Calculations on MgBeSi2P4 (space group C2) with r2SCAN+rVV10 yield a volumetric mass density of 2.38 g cm⁻³, a formation energy ΔEcp relative to the most competing phases of 32 meV atom⁻¹ and an atomisation energy per atom of 4.14 eV/atom.

With r²SCAN, we obtain for a (0 1 0)-oriented surface of V2Cu (space group Immm, #71) a surface energy of 2.2 J/m2.

With r²SCAN, we obtain for Cu7Be (space group Fm-3m) an average volume per atom of 11 A^3/atom.

With r²SCAN, we obtain for Sr3Pd2Au3 (space group Cmcm, #63) an average volume per atom of 26 A^3/atom.

With r2SCAN+rVV10, we obtain for a (1 0 0)-oriented surface of BaNd2S4 (space group I-42d, #122) (different surface termination) (remark: perhaps lowered by a distortion) a surface energy of 0.9 J/m2.

With r2SCAN+rVV10, we obtain for SrGa(HAsO4)(AsO4)·2H2O (space group P21) (no spin) a volumetric mass density of 3.36 g cm⁻³ and an atomisation energy per atom of 4.31 eV/atom.

With r2SCAN+rVV10, we obtain for La5TcSn2 (space group Pnma, #62) an elongation of the equilibrium crystal shape of 1.06, an ECS flatness of 1.122, a relative area of the most exposed facet family in the Wulff construction of 28 %, a mean specific surface energy of the Wulff polyhedron of 0.96 J/m2, a nanoparticle formation energy (size 5 nm) of -0.384 eV/atom and a Wadell sphericity of the Wulff polyhedron of 0.95.

Calculations on MgIn2GeN4 (space group I-42m) with HSE yield a heat of formation of -0.2 eV/atom.

Calculations on stannite Cu2HgSnS4 with the study of doping limits (r2SCAN, against HSE06's band edges) yield an E_CBM − E_pin for n-type doping of 0.033 eV and a p-type pinning energy relative to the VBM of 0.21 eV.

In the lab, Bi2Te2Se (R-3m) shows a density of 7.5 g/cm³ (kawazulite). Calculations on tetradymite-type Bi2Te2Se (space group R-3m, #166) with r2SCAN+rVV10 yield a volumetric mass density of 7.56 g cm⁻³, a formation energy ΔEcp relative to the most competing phases of -12 meV atom⁻¹ and an atomisation energy per atom of 2.91 eV/atom.

With r2SCAN, against HSE06's band edges, we obtain for interstitial Al in Si2ON2 (space group Cmc21) a donor ionization energy ΔED from the conduction band edge of 1.81 eV, an acceptor transition level relative to the valence band maximum of 4.80 eV and an ionisation energy of the defect's deepest level with respect to the closer band edge of 2.74 eV.

With r²SCAN, we obtain for Mg15NbSi16O48 (space group Cm) a computed bandgap energy of 1.6 eV.

Calculations on a (1 0 0)-oriented surface of AsTe (space group Fm-3m, #225) with r²SCAN yield a surface energy of 0.2 J/m2.

Calculations on Ba2LaNbO6 (space group C2/m, #12) with r2SCAN+rVV10 yield a modulus of rigidity of 43 GPa and a modulus of elasticity in tension of 117 GPa.

Calculations on Ti3SnC (space group Pm-3m) (no spin) with r²SCAN yield a heat of formation of -0.6 eV/atom.

With r²SCAN, we obtain for a (10-12)-oriented surface of Zr6Ti4Al3Sb3 (space group P-62m, #189) a surface energy of 1.7 J/m2.

Calculations on a (1 3 0)-oriented surface of LaGeBi (space group Cmcm, #63) with r2SCAN+rVV10 yield an E_vac − EF of 3.6 eV.

Calculations on Sc2Fe3Ru (space group P63/mmc) with r²SCAN yield a lowest antisite pair formation energy of 0.07 eV.

With r²SCAN, we obtain for Ti6Co5 (space group Cmmm) a modulus of rigidity of 69 GPa and a modulus of elasticity in tension of 179 GPa.

With HSE, we obtain for B6P (space group R-3m, #166) a HSE06 hole complexity factor of 1.2, a HSE06 hole effective mass along the lightest direction of 0.33 m₀, a maximum effective mass of holes over all directions with the HSE06 hybrid functional of 0.88 m₀, a HSE06 minimum direct VB1–VB2 splitting near the VBM of 0.70 eV, an assured hole complexity factor calculated with the HSE06 hybrid functional of 1.2 and an assured HSE06 hole DOS effective mass of 0.63 m₀.

With r²SCAN, we obtain for CeCuAsH (space group P4/nmm, #129) a heat of formation of -0.9 eV/atom.

With r2SCAN+rVV10, we obtain for CaY (space group R-3m, #166) an average volume per atom of 37 A^3/atom.

With r²SCAN, we obtain for Sc7ZrMo12O48 (space group P1) a total magnetic moment per atom of 0.0 μ_B/atom.

Calculations on Pb16CrZr15O48 (space group P1, #1) with r²SCAN yield a volumetric mass density of 7.94 g cm⁻³, a formation energy ΔEcp relative to the most competing phases of 44 meV atom⁻¹ and an atomisation energy per atom of 6.02 eV/atom.

Calculations on GdCuO3 (space group Pnma, #62) with HSE (remark: the magnetic order is undecided) yield a total magnetic moment per atom of 0.0 μ_B/atom.

With r²SCAN, we obtain for Nb16F (space group P4/mmm, #123) (NSP calculation) a heat of formation of -0.1 eV/atom.

Calculations on a (1 0 5)-oriented surface of ScPt2In7 (space group I4/mmm, #139) with r²SCAN yield an E_vac − EF of 4.1 eV.

With r2SCANh, we obtain for Be2SeS (space group P-4m2) a heat of formation of -1.1 eV/atom.

With HSE, we obtain for Fe2VSe3 (space group P21/c, #14) a heat of formation of -0.8 eV/atom.

Calculations on MoGe (space group P213, #198) with r2SCAN+rVV10 yield a bulk modulus of 207 GPa.

Calculations on Mn7Si3O14 (space group P21) with r²SCAN yield a modulus of rigidity of 47 GPa and a modulus of elasticity in tension of 125 GPa.

With r2SCAN+rVV10, we obtain for Y3In5S12 (space group P21/m, #11) a total magnetic moment per atom of 0.0 μ_B/atom.